Calculated properties

Compound, Space group, System, Functional, Remark, Result
amorphous InGaZnO4 (cooled at 270 K/ps), -, "Ga atom (with a share of the trapped electrons; neighbours O at 1.89, 1.92, 2.09 and 2.28 Å; nearest metal In at 3.01 Å; 1.72 Å from the defect) at an O vacancy (charge 0; the missing O was bonded to 2 In and 1 Ga; nearest metals Ga at 1.7 Å, In at 2.0 Å, In at 2.5 Å, Zn at 2.9 Å and In at 3.0 Å)", r²SCAN, such values missed their lab check; a learned potential made the glass, ⁷¹Ga quadrupole coupling C_Q (eQV_zz/h) 16.9 MHz; asymmetry ηQ of the quadrupole coupling tensor 0.41
non-crystalline In–Ga–Zn oxide with [In]:[Ga]:[Zn] = 2:1:2, -, "O atom (bonded to 3 In and 1 Zn; 2.59 Å from the defect) at an O vacancy holding two H (charge 0; as two H on metals; the missing O was bonded to 3 In and 1 Ga; nearest metals Ga at 1.9 Å, In at 2.3 Å, In at 2.6 Å, In at 2.6 Å and Ga at 3.3 Å)", r²SCAN, such values missed their lab check; a learned potential made the glass, C_Q (e²qQ/h) of ¹⁷O -1.79 MHz; asymmetry ηQ of the quadrupole coupling tensor 0.67
Ta(HCl)(NH2)Cl3* → Ta(NH2)Cl3* + HCl* on the N-terminated ε-TaN(10-11) surface, -, -, r2SCAN+rVV10//rev-vdW-DF2, "the same calculation in rev-vdW-DF2 missed its lab check; freeing the products takes more than this barrier; no saddle, and the path may rise further; a reactant or product has no intact minimum", proposed-path barrier height above the adsorbed initial state 0.00 eV
gaseous Ta(NMe2)4, -, name: tetrakis(dimethylamido)tantalum, binary-encounter-Bethe (BEB) theory on Hartree-Fock orbitals with an ωB97M-V threshold, not checked against measurements; Hartree-Fock's electronic state may differ from DFT's, electron-impact total ionization cross section (TICS) at 8 eV 0.666 Å²; electron-impact total ionization cross section (TICS) at 10 eV 1.49 Å²; electron-impact total ionization cross section (TICS) at 12 eV 2.89 Å²; electron-impact total ionization cross section (TICS) at 15 eV 5.85 Å²; electron-impact total ionization cross section (TICS) at 20 eV 13.3 Å²; electron-impact total ionization cross section (TICS) at 30 eV 24.6 Å²
amorphous In-Ga-Zn oxide (In:Ga:Zn = 3:1:2), -, "O atom (bonded to 3 In at 2.08 to 2.16 Å), defect-free, quenched sample 1", HSE06 on r2SCAN geometries, such values missed their lab check; a learned potential made the glass, C_Q (e²qQ/h) of ¹⁷O 4.44 MHz
RhAl, Pm-3m, Al on Rh's site paired with one Rh vacancy, PBEsol, the same calculation in r2SCAN missed its lab check on diffusion in compounds, "activation energy for migration 3.56 eV; activation energy for diffusion (formation + migration), stoichiometric crystal at 300 °C 7.42 eV"
m-ZrO2, -, "V_O-Ge_Zr, charge 0, on the O site with 3 Zr at 2.05 to 2.16 Å, atom: Ge with 3 O at 1.90 to 2.03 Å, part of the defect", r²SCAN, -, QTAIM atomic charge of Ge in the ground state 1.36 e
pair of neutral Tc and Ru atoms in vacuum, -, "lowest state found, referenced to the free atoms", scalar-relativistic CCSD(T), not checked against measurements, two-body interaction energy at 1 Å separation 182.0 eV; two-body interaction energy at 1.1 Å separation 107.5 eV; two-body interaction energy at 1.2 Å separation 62.63 eV; two-body interaction energy at 1.3 Å separation 35.33 eV; two-body interaction energy at 1.4 Å separation 18.75 eV; two-body interaction energy at 1.5 Å separation 8.634 eV
"the aqueous conversion of [Ba(C3H2O4)(H2O)6] (dodecahedral, singlet, ligand bound by 2 carboxyl O) to [Ba(C3H2O4)(H2O)7] (dodecahedral, singlet, ligand bound by 1 carboxyl O)", -, "balanced by liquid water; ligand, in any protonation state: malonate", ωB97M-V/SMD//B3LYP-D4 with 12 explicit outer waters and a learned potential's vibrations, not checked against measurements; unsure by about 10 kJ/mol, change in standard Gibbs free energy at 25 °C 21.0 kJ/mol
"Sn(NMe2)4 adsorbed on Si0.5Ge0.5(100), with OH on each dimer's Si and H on its Ge, on alternate sides of the row", -, "coverage 0.82 per nm², reacted: SnC8H26N4 (with H2 from the surface, on Ge)", rev-vdW-DF2//r2SCAN+rVV10, not checked against measurements; one random arrangement of the alloy; other products may be lower, "energy of reactive adsorption from the gas phase, negative for exothermic adsorption -2.15 eV"
junction of two fcc Cu(001) electrodes with 7 O atoms per nm² between them, -, "stacking from bottom to top, close-packed rows parallel", RPBE, the same calculation in r2SCAN missed its lab check; an idealized interface; the parted faces rebuild, work of separation at the weakest cut 0.78 J m-2
"a-Si2N2O with NH2, OH and NH surface densities of 1.7, 3.4 and 3.4 nm⁻²", -, "MoO2Cl2 adsorbed on a full inhibitor layer of (dimethylamino)trimethylsilane (bound by SiMe3(NMe2) + H* → SiC3H9* + C2H7N; 2.5 per nm²), supercell area of 1.18 nm²", transition-state theory on HSE06-D3(BJ)//r2SCAN+rVV10, not checked against measurements; one patch of a glass that a learned potential made; the slab has a lower form; with estimated vibrations, "250 °C rate constant for desorption as the intact molecule, as log10(k/s⁻¹) 12.4"
the reaction Co(CH3N(CH3)CH2CHN(CH3)CH3)Cl2* → CoCl2* + CH3N(CH3)CH2CHN(CH3)CH3* on Al/Co-terminated CoAl(110), -, -, optB88-vdW//rev-vdW-DF2, this method puts whole depositions too far uphill, energy of reaction with all species adsorbed separately -0.17 eV
WSi2, I4/mmm, "unsupported (110) film with a thickness of 1.36 nm, made, 6 monolayers", PBEsol on rescaled r2SCAN geometries, this method missed its lab check on elements' work functions, workfunction ϕ 4.38 eV
gas-phase dissociative electron attachment e⁻ + In(CH2Ph)Cl2 → InCl2 + CH2Ph⁻, -, -, r2SCAN-D4//ωB97X-D3(BJ), not checked against measurements, thermochemical reaction threshold ΔE(0 K) 1.08 eV
TiAl3, I4/mmm, migration of the fluorine interstitial, r²SCAN, not checked against measurements, Em in the (001) plane (w/o ZPE) 0.17 eV; (001) in-plane migration barrier with zero-point correction 0.15 eV
hexagonal GaN, -, "B_Ga-As_N, ground-state structure at each charge state q", HSE06, not checked against measurements, "change in defect formation energy at -1.5% volumetric strain under hydrostatic deformation, charge state 0 81 meV; change in defect formation energy at +1.5% volumetric strain under hydrostatic deformation, charge state 0 -81 meV; strain-induced shift in formation energy under -2% in-plane biaxial strain on (001), charge state q = 0 176 meV; strain-induced shift in formation energy under +2% in-plane biaxial strain on (001), charge state q = 0 -179 meV; change in defect formation energy at -1% strain under uniaxial stress along [100] for charge state 0, most favorable orientation -10 meV; change in defect formation energy at +1% strain under uniaxial stress along [100] for charge state 0, most favorable orientation -50 meV"
gas-phase reaction MgCl(NEt2) → MgCl + NEt2, -, -, CCSD(T)//PBE0-D3(BJ), not checked against measurements, enthalpy of bond dissociation at 298 K 300.5 kJ/mol
the gas-phase dissociation Rh(C5Me5)(CO)⁺ → Rh(C5Me5)⁺ + CO, -, -, ωB97M-V//ωB97X-D3(BJ), not checked against measurements, dissociation energy at 0 K 1.52 eV
gaseous GaF3(thf), -, name: trifluoro(tetrahydrofuran)gallium, ωB97M-V without VV10//ωB97X-D3(BJ), -, permanent dipole moment (PDM) 6.93 D
gas-phase reaction InH2(NH2) → InH + NH3, -, -, transition-state theory on r2SCAN-D4//PBE0-D3(BJ), not checked against measurements, "log10 of the first-order rate coefficient at the high-pressure limit, in s⁻¹, at 200 °C -7.8; log10 of the first-order rate coefficient at the high-pressure limit, in s⁻¹, at 300 °C -4.1; log10 of the first-order rate coefficient at the high-pressure limit, in s⁻¹, at 400 °C -1.5"
atomic Si(ads) on the Si-terminated (111) plane of CsCl-type RuSi, -, "most stable termination, unreconstructed", PBEsol, not checked against measurements; this ideal face wouldn't be stable in equilibrium, E_f^eff at 300 °C (relative to stoichiometric bulk) 0.00 eV
"phenol adsorbed on TiN(111), with a full layer of NH in the places of the next N", -, "coverage 1.08 per nm², intact", r2SCAN+rVV10, an idealized termination, "total Bader charge summed over the adsorbate atoms, net of nuclear charge -0.02 e; change in work function on adsorption (ΔΦ) 0.44 eV"
reaction InF2(NH2)(g) + e⁻ → InF2⁻(g) + NH2⁺(g) + e⁻, -, -, r2SCAN-D4//ωB97X-D3(BJ), not checked against measurements, thermochemical reaction threshold ΔE(0 K) 10.69 eV
bulk GaF3, R-3c, etch reaction GaF3(s) + 2 HNMe2(g) → GaF(NMe2)2(g) + 2 HF(g), RPBE//r2SCAN+rVV10, only r2SCAN+rVV10 has a lab check's verdict, net reaction energy per atom removed 2.12 eV
"stack of α-In2Se3-type Ga2Se3 (fourfold side down), α-In2Se3-type Ga2Se3 (fourfold side down) and α-In2Se3-type Ga2Se3 (fourfold side up) (bottom to top) in AbBcA BcCaB CbAaC stacking", -, "stacking listed bottom to top, anions in uppercase", LDA, "not checked against measurements; rough, as the gap is nearly or fully closed; the LDA lacks long-range dispersion", per-interface interlayer cohesive energy 10.51 meV Å⁻²
WS2/Al2Se3 heterobilayer with polar α-In2Se3-type Al2Se3, -, "√3×√3 polar layer rotated 30° and strained to the 2×2 WS2 lattice, with its polarization and tetrahedrally coordinated side toward the overlayer", rev-vdW-DF2 with spin-orbit coupling, not checked against measurements, "valence band maximum relative to the vacuum above (at Γ in the supercell's folded zone) -4.573 eV; layer-resolved VBM weight (layer 1, numbered bottom to top) 100 %; layer-resolved VBM weight (layer 2, numbered bottom to top) 0.00 %; conduction band minimum relative to the vacuum above (at K in the supercell's folded zone) -4.123 eV; fraction of the CBM probability density in layer 1 from the bottom 1 %; fraction of the CBM probability density in layer 2 from the bottom 99 %"
zinc-blende ZnSe, F-43m, Sn on Se's site, r²SCAN, this charge state isn't settled, Bader charge of the Sn atom in charge state +2 0.37 e; Bader charge of the Sn atom in charge state +1 0.13 e; Bader charge of the Sn atom in charge state 0 -0.09 e
bixbyite In2O3, -, "Fe_In, In site symmetry S6, defect charge 0, unpaired e⁻: 5", PBEsol (partly with r2SCAN force constants) + T-matrix and Boltzmann transport, the same calculation in r2SCAN missed its lab check; leaves out scattering by the defect's spin or reorientation, "lattice thermal conductivity κL (300 K, 1e17 defects/cm³) 12.8 W/m·K; kL (300 K, defect conc. 1e18 cm⁻³) 12.8 W/m·K; phonon thermal conductivity at room temperature and a defect density of 1 × 10¹⁹ cm⁻³ 12.8 W/m·K; lattice thermal conductivity κL (300 K, 1e20 defects/cm³) 12.4 W/m·K; phononic thermal conductivity at room temperature with 1 × 10²¹ defects per cubic centimetre 10.4 W/m·K"
non-crystalline In–Ga–Zn oxide with [In]:[Ga]:[Zn] = 1:2:1, -, "O atom (neighbours Ga at 1.81 Å (which has 3 O), Ga at 1.84 Å (4 O); 2.44 Å from the defect) at interstitial H (charge 0; as H on metal; nearest metals Ga at 1.7 Å, Ga at 2.7 Å, In at 2.9 Å, Ga at 3.0 Å and Ga at 3.1 Å)", LAK on r2SCAN geometries, a learned potential made the glass; this form is never the stable one in HSE06, Ns↑ − Ns↓ in the atom's PAW sphere 0.004 electrons; p-projected spin density integrated over the atomic PAW sphere 0.230 electrons
SiBrCH3* → CH3* + SiBr* on the Si-terminated C49-TiSi2(021) surface (a < c < b), -, -, harmonic transition-state theory on RPBE//rev-vdW-DF2, -, "base-10 logarithm of the forward reaction rate constant in s⁻¹ at 200 °C -1.4; base-10 logarithm of the forward reaction rate constant in s⁻¹ at 300 °C 1.1; base-10 logarithm of the forward reaction rate constant in s⁻¹ at 400 °C 2.8; 300 °C reverse rate constant per site at unit coverages, log10(k/s⁻¹) -1.8"
Rh_4/ML-MoTe2 (ML = monolayer), -, "putative global minimum, unreacted with the surface", PBEsol, the same calculation in r2SCAN+rVV10 missed its lab check; rests on an intact structure that is metastable against reacting with the surface; the flat form isn't level, "single-atom removal energy, referenced to an isolated adatom on the surface 1.42 eV"